Computed values

compound & space group & case & theory & result \\
\hline
B2CS & I-42d & - & phonons at Γ and the response to a field (r2SCAN) & total (electronic + ionic) dielectric constant passed to AMSET 8.9; effective polar optical phonon energy ħω_po 116 meV \\
Ba4Nb2O9 & P63/m & - & DD-r2SCANH with spin-orbit coupling & computed band gap 6.36 eV \\
Zn2Si2BiAs3 & C2 & - & DFT (r2SCAN) & r2SCAN-BTE phonon thermal conductivity at 300 K, maximised over all directions 11.39 W m⁻¹ K⁻¹ \\
Co2Al2Si & P-3m1 & compare: elements & RPBE & RPBE equilibrium volume 13.27 Å3/atom; RPBE formation energy -0.497 eV atom⁻¹ \\
Ba3Sr3Bi2N2 & P63/mmc & (10-10) surface & r2SCAN+rVV10 & surface energy per unit area 0.71 J/m^2 \\
Ca3HgO4(011) & Pmmn & - & r2SCAN+rVV10 & valence band maximum below the vacuum level 4.35 eV \\
Sc3BSb & Pm-3m & - & DFT (r2SCAN) & heat of formation -0.75 eV atom⁻¹ \\
K3Lu(PO4)2 & P-3 & - & r2SCAN0 & high-frequency dielectric constant 2.47; min ω_opt(Γ) 14 1/cm; maximum phonon frequency ω_max at Γ (with NAC) 1218 1/cm \\
ordered CuIn0.5Al0.5Se2 & I-4 & - & r2SCAN, at 300 K with vibrations & equilibrium volume at 300 K (r2SCAN + phonons) 23.28 Å3/atom \\
SbS & P-3m1 & - & vdW-DF-cx & net spin moment 0.00 μB per atom \\
LaSc4Ag5 & P4/mmm & - & DFT (r2SCAN) & r2SCAN electron-phonon resistivity at 300 K in the lowest-resistivity direction, including any SOC correction 28.28 μΩ-cm \\
Sc2TiO5 & Cmc21 & - & r2SCAN+rVV10 & heat of formation -3.71 eV atom⁻¹ \\